Simulation summary

Formula, Space group, Method, Modulus of elasticity in shear [GPa], E-modulus [GPa]
cubic ZrCu2Zn, "Fm-3m, No. 225", r²SCAN, 50, 134